First-principles data

Formula	Space group	System	Functional	Remark	Typical Zr–Zr NN distance [Å]	Typical distance d(Zr–Si) to the closest Si atom [Å]	Typical Si–Si NN distance [Å]
ZrSi2	Cmcm, no. 63	randomly placed Zr atoms on Si sites, c = 5.9/100 per lattice site, or 9% relative to Si sites only	PBEsol	the lattice partly rebuilt itself on relaxing	2.97	2.67	2.46